{"formula": "KCd4P3", "sg": "R-3m", "xc": "r2SCAN+rVV10", "shear modulus μ [GPa]": 26, "elastic modulus (E) [GPa]": 66}
{"formula": "BaGa2SiS6", "sg": "P1", "xc": "r2SCAN", "dh [pC/N]": 6.4, "largest shear component of the piezoelectric tensor dij [pC/N]": 23.6, "max. thickness-shear k² [%]": 4.4}